Calculated properties

Compound & Space group & Theory & Result \\
\hline
Heusler LiPd2Ga & - & r2SCAN meta-GGA & width of the spectral range with hyperbolic behavior 0.00 eV; chroma C* 10; L* 80; red–green coordinate a* 4; CIE b* 9; minimum ħω_p over polarizations 6.98 eV \\
hexagonal platinum bismuth antimonide (Pt2BiSb) & No. 187 & r2SCAN meta-GGA & width of the spectral range with hyperbolic behavior 0.00 eV; chroma C* 5; L* 86; red–green coordinate a* 1; CIE b* 5; minimum ħω_p over polarizations 6.34 eV \\
cubic intermetallic AuSn2 & No. 205 & r2SCAN meta-GGA & width of the spectral range with hyperbolic behavior 0.00 eV; minimum ħω_p over polarizations 5.66 eV; polarization-dependent reflectance difference (633 nm) 0 points; imaginary part of the interband dielectric function averaged over 800–2500 nm 47.4 \\
cubic lithium platinum antimonide (LiPtSb) & No. 216 & r2SCAN meta-GGA & width of the spectral range with hyperbolic behavior 0.00 eV; chroma C* 30; L* 89; red–green coordinate a* -1; CIE b* 30; minimum ħω_p over polarizations 7.18 eV \\
cubic intermetallic Mg3Pd4Pb & No. 229 & r2SCAN meta-GGA & width of the spectral range with hyperbolic behavior 0.00 eV; chroma C* 20; L* 83; red–green coordinate a* 4; CIE b* 20; minimum ħω_p over polarizations 6.33 eV \\
tetragonal intermetallic LiIn3 & No. 139 & r2SCAN meta-GGA & width of the spectral range with hyperbolic behavior 0.00 eV; chroma C* 1; L* 93; red–green coordinate a* 0.00; CIE b* 1; minimum ħω_p over polarizations 8.07 eV \\
1T-PdTe2 & - & r2SCAN+rVV10 & width of the spectral range with hyperbolic behavior 0.00 eV; chroma C* 3; L* 91; red–green coordinate a* -1; CIE b* 3; minimum ħω_p over polarizations 5.29 eV \\
cubic intermetallic Li3Hg & No. 225 & r2SCAN meta-GGA & width of the spectral range with hyperbolic behavior 0.00 eV; chroma C* 6; L* 96; red–green coordinate a* -2; CIE b* 5; minimum ħω_p over polarizations 6.80 eV \\